At the revPBE level, tetragonal ordered Ga<sub>0.5</sub>Al<sub>0.5</sub>P (space group P-4m2, no. 115) (biaxially strained by +1% in the (001) plane) (remark: doubtful) shows a mean electron effective mass of 0.29 electron masses. According to r2SCAN, cubic AlO<sub>6</sub>Pb<sub>2</sub>Ta (space group Fm-3m, no. 225) has a mean electron effective mass of 0.28 electron masses. According to PBE+D3(BJ), hexagonal MgPbSSe (space group P-6m2, no. 187) has a mean electron effective mass of 0.39 electron masses. According to mBJ, monoclinic ordered Sc<sub>0.5</sub>In<sub>0.375</sub>Al<sub>0.125</sub>N (space group Pm, no. 6) has a mean electron effective mass of 0.61 electron masses.